Simulation summary

The band of the O-H stretch of weakly hydrogen-bonded OH bonded to Si (the lower in wavenumber of 2 such; one mode per cell) at the reacting site before the step O-SiMe3* + AlMe3 → O-AlMe2* + SiMe4 (earlier: SiMe3(NMe2) binds at O-H and loses NMe2 as HNMe2) on α-cristobalite SiO2(101) with 4.9 single silanols per nm² (1.6 nm² cell) was studied in rev-vdW-DF2 (remark: such values missed their lab check in r2SCAN+rVV10), where its harmonic frequency equals 3542 cm⁻¹.